MACE-MPA-0 (machine-learned potential) predicts that a neutral He interstitial in Mg₂TiSiN₄ (space group #31) (vs. pure elements, 32 atoms/cell) has an E_f of 0.40 eV. DFT (PBEsol) gives LaInZnSe₃ (space group #11) a formation enthalpy of -1.04 eV per atom. DFT (r2SCAN) predicts that Pd₃In (space group #69) has a cell length a of 5.834 angstrom, a b of 5.836 angstrom, a cell parameter along the c axis of 7.550 angstrom, a D_calc of 11.22 g/cc, an avg. NN distance rNN of 2.796 angstrom and a mean separation ⟨d⟩ between indium and its 12 closest neighbors of 2.837 angstrom. DFT (PBEsol) gives Sr3CaPd4Ag4 (space group Pmm2) a formation enthalpy of -0.47 eV per atom. DFT (PBEsol) gives the (110) face of MoIr (space group #123) (film 9.7 angstroms in thickness) a surface energy per unit area of 3.56 J m⁻². DFT (PBEsol) gives a nanosheet of Pd₅SnSe₂ an E_vac − EF of 4.76 eV. PET-OMAD-S (machine-learned potential) predicts that Y₆Cu₆In₂Ge (space group #12) has a volume of 20.0 Å^3/atom. PET-OMat-S (machine-learned potential) gives the (100) face of CaTi₂Ga₄ (space group #139) (film 3.4 angstroms in thickness) a surface energy per unit area of 1.42 J m⁻². hybrid DFT (HSE06) gives a neutral H interstitial in AgVF6 (space group C2/m) (32-atom cell, from the pure elements) (remark: doubtful: it includes the strain energy of another functional's geometry) an E_f of -1.08 eV. DFT (r2SCAN) gives Sb-site Sn in CrSbSe₃ (space group #62) (1 of 8 replaced) a cell length a of 9.390 angstrom, a b of 3.819 angstrom, a cell parameter along the c axis of 13.48 angstrom, an average of the 6 shortest interatomic distances from the doping site of 2.995 angstrom and a relative change in mean atomic volume of -0.309 %. PBEsol+DMFT predicts that VCo₅ (space group #65) has a calculated energy gap of 0.00 eV. SevenNet-l3i5 (machine-learned potential) gives RhNiCu₂ (space group #12) (remark: without LO-TO splitting) a highest Γ-point phonon frequency of 257 1/cm. hybrid DFT (HSE06) gives CaSn2Bi2 (space group Cmcm) a calculated energy gap of 0.00 eV. DFT (PBEsol) gives a (101̄1) slab of MgB₂ (roughly 11 angstroms thick) a density of electronic states g(E) within roughly 0.2 eV on either side of the Fermi level of 0.268 states/eV per atom. r2SCAN+SOC predicts that neutral antisite W on the Mg sublattice in Mg₂WPd₉ (space group #123) (simulation box of 48 atoms) has a density of electronic states g(E) within roughly 0.4 eV on either side of the Fermi level of 0.480 states/eV per atom. PET-OMat-S (machine-learned potential) predicts that the (0001) face of Ni₃Ge₂ (space group #166) (film 18.3 angstroms in thickness) has a surface energy per unit area of 1.25 J m⁻².